DFT results

According to DFT-HSE06, an O vacancy with added H near the interface of orthorhombic Hf0.5Zr0.5O2(100) on amorphous SiO2 (d = 0.3 Å from interface 1, in the o-Hf0.5Zr0.5O2 region) (remark: one site in one model; shallow levels aren't counted; the passivant doesn't stay bonded at the defect; includes a wider rearrangement of the stack; its depth differs with its charge) has a stable charge with the Fermi level at the VBM of orthorhombic Hf0.5Zr0.5O2 of 3 e and a stable charge with the Fermi level at the CBM of orthorhombic Hf0.5Zr0.5O2 of -1 e.